{"formula": "potassium hexafluoroplatinate(V)", "sg": "R-3m, #166", "case": "(11-20) face, 3.8-Å-thick slab", "xc": "r²SCAN+D3(BJ)+SOC", "γ_surf [J/m^2]": 0.18}
{"formula": "ZrV2B2(100) surface", "sg": "I4/mmm, #139", "case": "10.2-Å-thick slab", "xc": "LDA", "remark": "doubtful: it includes the strain energy of another functional's geometry", "γ_surf [J/m^2]": 3.46}
{"formula": "Zr2Ta2MoC5(010) surface", "sg": "Imm2, #44", "case": "4.5-Å-thick slab", "xc": "HSE06", "remark": "doubtful: it includes the strain energy of another functional's geometry", "γ_surf [J/m^2]": 1.66}
{"formula": "CsCaMnCl6(100) surface", "sg": "C2, #5", "case": "6.9-Å-thick slab", "xc": "LDA", "remark": "doubtful: it includes the strain energy of another functional's geometry", "γ_surf [J/m^2]": 0.20}
{"formula": "Ag6Cu(11-20) surface", "sg": "R-3m, #166", "case": "4.3-Å-thick slab", "xc": "PBEsol", "γ_surf [J/m^2]": 1.25}
{"formula": "YPdAs(100) surface", "sg": "Pnma, #62", "case": "3.5-Å-thick slab", "xc": "rev-vdW-DF2", "remark": "doubtful: it includes the strain energy of another functional's geometry", "γ_surf [J/m^2]": 1.48}
{"formula": "CoSn4(110) surface", "sg": "I41/acd, #142", "case": "4.3-Å-thick slab", "xc": "HSE12", "remark": "doubtful: it includes the strain energy of another functional's geometry", "γ_surf [J/m^2]": 0.72}
{"formula": "Mg4GaSn5(101) surface", "sg": "P4/mmm, #123", "case": "9.9-Å-thick slab", "xc": "HISS", "remark": "doubtful: it includes the strain energy of another functional's geometry", "γ_surf [J/m^2]": 0.54}